{"formula": "hydrogen interstitial near the heterointerface of an amorphous HfO2 film on amorphous In2O3", "case": "depth of 6.8 Å in amorphous In2O3 from interface 2, 1 O neighbor(s) in charge state +1, 2 In neighbor(s) in charge state -1", "xc": "HISS", "remark": "one site in one model; shallow levels aren't counted", "lowest-formation-energy charge state across the whole amorphous In2O3 band gap [e]": 1}